binary-encounter-Bethe (BEB) theory on G0W0 levels//ωB97X-D3(BJ) run on gaseous CuCl(NH3), name: amminechlorocopper (remark: not checked against measurements) finished: maximum total ionisation cross section by electron impact = 10.4 Å², energy of the electron-impact ionisation cross-section maximum = 97 eV